Computed values

Within DFT-PBEsol, the band of the rock of CH3 bonded to Si (the 3rd highest in wavenumber of 3 such; one mode per cell) at the reacting site before the step O-SiMe3* + [AlMe2(OiPr)]2 → O-Al2Me3(OiPr)2* + SiMe4 (earlier: SiMe3(NMe2) binds at O-H and loses NMe2 as HNMe2) on (101) surface of α-cristobalite SiO2 with 4.9 Q³ silanols/nm² (1.6 nm² cell) (remark: not checked against measurements; less sure, as it couples to atoms that were held; rough, from few k-points) is found to have an in-plane IR intensity per cell (x + y) of 9.1 km/mol.